First-principles data

Within r2SCAN, orthorhombic RuTcLa (Imma) is found to have a calculated density of 9.66 g/cm3 and a Fermi-level density of states of 0.94 per eV per atom.

Within r2SCAN+rVV10, orthorhombic Na2KBP2 (Pnnm) is found to have a calculated density of 1.74 g/cm3, a signed distance to the hull of all other phases (positive above) of 32 meV atom⁻¹ and a cohesive energy of the solid of 3.23 eV atom⁻¹.

tetragonal TaLiN2 (I4_1/amd) was studied in r2SCAN+rVV10, where its calculated density equals 9.00 g/cm3, its signed distance to the hull of all other phases (positive above) equals -90 meV atom⁻¹ and its cohesive energy of the solid equals 6.21 eV atom⁻¹.

KHoTi2O6 (Pmc21) was studied in PBEsol, where its calculated density equals 5.78 g/cm3.

tetragonal Ba2SbF2 (I4/mmm) was studied in r2SCAN+rVV10, where its calculated density equals 5.35 g/cm3, its signed distance to the hull of all other phases (positive above) equals 32 meV atom⁻¹, its cohesive energy of the solid equals 4.79 eV atom⁻¹ and its Fermi-level density of states equals 0.20 per eV per atom.

Within r2SCAN, rhombohedral ZrNiSr2O6 (R-3) is found to have a calculated density of 5.80 g/cm3 and a cohesive energy of the solid of 5.82 eV atom⁻¹.

monoclinic AuCuCl4 (C2/c) was studied in r2SCAN+D4, where its calculated density equals 5.25 g/cm3.

Ti2B2N (R-3m) was studied in r2SCAN+rVV10, where its calculated density equals 4.90 g/cm3, its cohesive energy of the solid equals 6.86 eV atom⁻¹ and its Fermi-level density of states equals 0.334 per eV per atom.